{"formula": "TiN(100) surface without adsorbates", "case": "reaction MoCl5 → MoCl4* + Cl* (dissociative adsorption), 1.16 nm² slab cell", "xc": "r2SCAN+rVV10", "remark": "its electronic state is in doubt", "Bader charge of the reacting Ti atom at the transition state [e]": 1.79, "Bader charge of the reacting Mo atom at the transition state [e]": 1.38, "Bader charge of the reacting Cl atom at the transition state [e]": -0.67}